formula & symmetry & theory & result \\
\hline
Sr6YRh(BO3)6 & R-3 & r²SCAN & shortest B–O bond length 1.36 Å; shortest Rh–O bond length 2.06 Å; shortest Y–O bond length 2.27 Å; shortest Sr–O bond length 2.55 Å \\
Pr$_{2}$SiO$_{4}$(CN$_{2}$) & P-1 & r²SCAN & shortest C–N bond length 1.22 Å; shortest Si–O bond length 1.60 Å; shortest Pr–O bond length 2.33 Å \\
CsMo3S3 & P63/m & r²SCAN & shortest Mo–S bond length 2.49 Å; shortest Cs–S bond length 3.63 Å \\
Rb$_{2}$GeSi$_{3}$O$_{9}$ & P6$_{3}$/m & r²SCAN & shortest Si–O bond length 1.60 Å; shortest Ge–O bond length 1.88 Å; shortest Rb–O bond length 2.91 Å \\
lanthanum copper oxide (La$_{2}$Cu$_{2}$O$_{5}$) & P4$_{2}$/m & r²SCAN & shortest Cu–O bond length 1.97 Å; shortest La–O bond length 2.37 Å \\
hexagonal iron monogermanide & P6/mmm & r²SCAN & first-neighbor distance r(Fe–Fe) 2.49 Å; shortest Fe–Ge bond length 2.49 Å \\
KNa$_{2}$BN$_{2}$ & I4/mmm & r²SCAN & shortest B–N bond length 1.34 Å; shortest Na–N bond length 2.43 Å; shortest K–B bond length 2.97 Å \\
ordered Ba$_{0.5}$Sr$_{0.5}$As$_{3}$ & Cm & r²SCAN+rVV10 & first-neighbor distance r(As–As) 2.44 Å; shortest Sr–As bond length 3.16 Å; shortest Ba–As bond length 3.22 Å \\
PdBr$_{2}$ (palladous bromide) & C2/c & r²SCAN+rVV10 & shortest Pd–Br bond length 2.45 Å \\
CsFe(SO$_{4}$)$_{2}$ & P-3 & r²SCAN+U & shortest S–O bond length 1.45 Å; shortest Fe–O bond length 2.00 Å; shortest Cs–O bond length 3.11 Å \\
BaGa2O4 & Cmc21 & r²SCAN & shortest Ga–O bond length 1.84 Å; shortest Ba–O bond length 2.67 Å \\
Ba2SrTe3 & P-3m1 & r²SCAN+rVV10 & shortest Sr–Te bond length 3.37 Å; shortest Ba–Te bond length 3.49 Å \\
kesterite AZTS & - & r²SCAN & shortest Zn–S bond length 2.34 Å; shortest Sn–S bond length 2.42 Å; shortest Ag–S bond length 2.55 Å \\
NiGeO$_{2}$ & P1 & r²SCAN+U & shortest Ge–O bond length 1.80 Å; shortest Ni–O bond length 1.83 Å \\
iron silicide (Fe$_{11}$Si$_{5}$) & Pm-3m & r²SCAN & shortest Fe–Si bond length 2.37 Å; first-neighbor distance r(Fe–Fe) 2.41 Å \\
lanthanum uranium oxide (La$_{6}$UO$_{12}$) & R-3 & r²SCAN & shortest U–O bond length 2.10 Å; shortest La–O bond length 2.36 Å \\
LaTaO$_{4}$ (lanthanum orthotantalate) & C2/c & r²SCAN & shortest Ta–O bond length 1.86 Å; shortest La–O bond length 2.43 Å \\
strontium gadolinium ruthenium oxide (Sr$_{2}$GdRuO$_{6}$) & P2$_{1}$/c & r²SCAN & shortest Ru–O bond length 1.96 Å; shortest Gd–O bond length 2.25 Å; shortest Sr–O bond length 2.53 Å \\
HfTaN & P4/nmm & r²SCAN & shortest Ta–N bond length 2.16 Å; shortest Hf–N bond length 2.19 Å \\
ordered Ba$_{0.5}$Ca$_{0.5}$Te$_{2}$ & P4/nbm & r²SCAN+rVV10 & first-neighbor distance r(Te–Te) 2.79 Å; shortest Ca–Te bond length 3.31 Å; shortest Ba–Te bond length 3.56 Å \\
La$_{2}$O$_{2}$Se (lanthanum oxyselenide) & P6$_{3}$/mmc & r²SCAN & shortest La–O bond length 2.42 Å; shortest La–Se bond length 3.16 Å \\
MgAlBO4 & Pnma & r²SCAN & shortest B–O bond length 1.44 Å; shortest Al–O bond length 1.85 Å; shortest Mg–O bond length 2.03 Å \\
BaFeTeO$_{6}$ & P312 & r²SCAN+U & shortest Te–O bond length 1.93 Å; shortest Fe–O bond length 1.96 Å; shortest Ba–O bond length 2.70 Å \\
V$_{6}$O$_{13}$ (hexavanadium tridecaoxide) & C2/m & r²SCAN+U & shortest V–O bond length 1.64 Å \\